DFT results

free-standing HfO2 slab (parent phase: monoclinic P21/c, orientation: (011), cation layers: 8), with 1 H2O taken up on each face per 37 Å² cell by r2SCAN+rVV10 (remark: not checked against measurements) → E_rel w.r.t. monoclinic P21/c bulk and H2O(g) at 0 K 269.4 meV per cation
free-standing ZrO2 slab (parent phase: monoclinic P21/c, orientation: (001), cation layers: 6), with 4 H2O taken up on each face per 27 Å² cell by one-shot HSE06 on r2SCAN+rVV10 orbitals and geometries (remark: not checked against measurements) → E_rel w.r.t. monoclinic P21/c bulk and H2O(g) at 0 K -187.0 meV per cation
unsupported (110) nanosheet comprising 6 cationic layers of t-Hf0.5Zr0.5O2 (P42/nmc), indexed on a 3.6 × 3.6 × 5.2 Å cell, Hf and Zr in alternate planes, with 3 H2O taken up on each face per 26 Å² cell by HSE06 on r2SCAN+rVV10 geometries (remark: not checked against measurements) → E_rel w.r.t. monoclinic P21/c bulk and H2O(g) at 0 K 19.8 meV per cation, energy of the uncleaved crystal above the bulk monoclinic phase (space group P21/c) 124.8 meV per cation